Crystal; System; Method; Remark; E_vac − EF [eV]
AsTaSe4; freestanding sheet; PBE; doubtful; 5.22
TiZrS2Se2; freestanding sheet, in-plane uniaxial ε = +2%, ⊥ shortest lattice translation; PBE+rVV10L; -; 5.47
ZrHf3Se4Te4; freestanding sheet; PBE; -; 4.79
VSe2 (vanadium diselenide); freestanding sheet, uniaxially strained by +0.5% along a shortest lattice vector; PBEsol; not the ground state; 5.04
CeTe3; sheet, +2% biaxial strain in its plane; PBE; -; 4.73
ZrHfSe2Te2; freestanding sheet, ε_biax = +3% in plane; PBEsol; -; 4.88
HfPtS2Te2; sheet, +3% uniaxial strain in its plane, at right angles to a shortest lattice vector; PBEsol; doubtful; 4.50
AlGaMnS4; freestanding sheet, in-plane uniaxial ε = +1.5%, ⊥ shortest lattice translation; PBE; doubtful; 3.65
SnSeTe; freestanding sheet, constrained to the MoSeTe lattice; HSE06; doubtful: this k-mesh is coarse for a metal; 5.32
WAsBr; sheet, -1% biaxial strain in its plane; PBEsol; -; 4.46
VS2 (vanadium disulfide); freestanding sheet; LDA; -; 5.68
In2Te3; sheet; PBEsol; -; 5.36
HfTe5 (hafnium pentatelluride); freestanding sheet, ε_biax = +3% in plane; LAK; doubtful; 4.52
LaLuTe6; freestanding sheet, ε_biax = -0.75% in plane; PBE; doubtful; 4.88
AgC12; freestanding sheet; rev-vdW-DF2; doubtful; 4.43
VWSe2Te2; freestanding sheet; PBEsol; doubtful; 4.66
PtSnTe4; freestanding sheet; PBEsol; -; 4.72
V2O2ClBr; freestanding sheet; PBEsol; doubtful; 5.01
WTeSe6; sheet; PBEsol; doubtful; 5.30
VWTe4; freestanding sheet, constrained to the WMoTe4 lattice; r²SCAN; doubtful; 4.97
SnTiS2Se2; freestanding sheet; LDA; -; 6.09
AgGaSSe; sheet; PBE+SOC; doubtful; 5.58
TiPS3; sheet; LDA; doubtful; 4.45
ReSSe; freestanding sheet; r²SCAN; -; 4.53